First-principles data

chalcopyrite CuAlSe<sub>2</sub> (1 1 0) surface [I-42d, tetragonal], thickness t = 8.0 Å / RPBE / computed lowest direct band-gap energy E<sub>dir</sub>: 1.696 eV; vs lab value: bulk CuAlSe2 (I-42d): band gap = 2.6 eV
scheelite-type YAsO4 [I41/a], (001) surface, 8.4 Å film / r2SCAN / γ<sub>surf</sub>: 0.9 J m-2
alpha-quartz GeO<sub>2</sub> (0001) surface, thickness t = 7.7 Å / HSE06@PBE / electron affinity (EA): 5.3 eV
Y<sub>2</sub>C electride (11-20) surface, thickness t = 5.4 Å / r2SCAN (remark: doubtful: it includes the strain energy of another functional's geometry) / γ<sub>surf</sub>: 1.5 J m-2
NbWS<sub>3</sub>Te [P3m1, trigonal], V<sub>Te</sub><sup>×</sup>, biaxially strained by +0.8% in the (0001) plane (ordered-cell indices), supercell of 24 atoms / rev-vdW-DF2 (remark: doubtful) / density of states within about 0.4 eV of the Fermi energy: 0.453 states/eV per atom
TiHfCN (11-20) surface [R3m, rhombohedral], thickness t = 6.3 Å / r2SCAN+SOC / E<sub>vac</sub> − E<sub>F</sub>: 3.3 eV
Cs<sub>2</sub>Pb<sub>2</sub>IBr<sub>5</sub> [I4/mmm, tetragonal] / PBE+D3(BJ) (remark: doubtful: it includes the strain energy of another functional's geometry) / formation energy: -1.5 eV atom⁻¹
MoIr<sub>3</sub> (1 1 1) surface [Pm-3m, cubic], thickness t = 11.1 Å / PBE / density of states within about 0.2 eV of the Fermi energy: 0.694 states/eV per atom
HfZr<sub>3</sub>O<sub>8</sub> [Amm2, orthorhombic], V<sub>O</sub><sup>×</sup> (site 2 of 6), pure-element reservoirs, 24-atom supercell / PBEsol / E<sub>f</sub>: 6.0 eV
Ti<sub>2</sub>CuAl (1 1 0) surface [Pmmm, orthorhombic], thickness t = 4.7 Å / PBE / E<sub>vac</sub> − E<sub>F</sub>: 4.5 eV
Ti<sub>3</sub>Co<sub>3</sub>GeSi<sub>2</sub> [P-6, hexagonal] / MACE-MPA-0 (machine-learned potential) / C<sub>44</sub>: 117.1 GPa
CuPt-ordered InGaAs<sub>2</sub> (11-20) surface, thickness t = 12.5 Å / PBE+D3(BJ) (remark: doubtful: it includes the strain energy of another functional's geometry) / γ<sub>surf</sub>: 0.7 J m-2
Ru<sub>3</sub>Rh<sub>2</sub>Al<sub>5</sub> [C2/m, monoclinic] / PBEsol / lattice constant a: 12.63 Å / unit cell dimension b: 4.215 Å / lattice parameter c: 5.157 Å / cell angle beta (conventional cell): 105.7 degrees
MgAl<sub>3</sub>Si<sub>8</sub> [R-3m, rhombohedral] / PBEsol / incompressibility: 77 GPa
GaAlPSb (11-20) surface [R3m, rhombohedral], thickness t = 4.1 Å / PBE / electron affinity (EA): 3.7 eV
K2TaNbO6 [Pm], Zr substituting for Ta, 1 in 4 / r2SCAN / computed largest E<sub>g</sub> near the Fermi energy: 2.373 eV / computed ε(lowest unoccupied) − ε(highest occupied): 0.000 eV; vs lab value: undoped KTa0.5Nb0.5O3 (alloy): band gap = 3.6 eV
TiSiO4 [Cmmm], (010) surface, 15.6 Å film / LDA / computed band gap E<sub>g</sub>: 0.8 eV
ZrNbCN (11-20) surface [R3m, rhombohedral], thickness t = 9.6 Å / PBEsol / E<sub>vac</sub> − E<sub>F</sub>: 3.3 eV
GeSiCSn (11-20) surface [R3m, rhombohedral], thickness t = 3.7 Å / PBEsol / electron affinity (EA): 4.1 eV
LaB6 [Pm-3m], Ca substituting for La, 1 in 8 / PBEsol / substitution energy: 1.2 eV
gamma-InSe [R3m, rhombohedral], free-standing 2D crystal, layer count 1 / r2SCAN+D3(BJ) / electron effective mass: 0.20 m_e
wurtzite GaP [P63mc], (10-10) surface, 16.6 Å film / PBE+D3 / ionization potential: 5.3 eV; vs lab value: GaP (F-43m): ionisation energy = 6 eV (approximate)
GeSi<sub>5</sub>N<sub>8</sub> [R-3m, rhombohedral], Ga<sub>Si</sub> (6-fold site), sublattice concentration 1/10 / GFN1-xTB (tight binding) / computed largest E<sub>g</sub> near the Fermi energy: 1.750 eV / computed ε(lowest unoccupied) − ε(highest occupied): 0.000 eV
InGaSTe, free-standing 2D crystal / PBE (remark: doubtful) / electron affinity (EA): 4.5 eV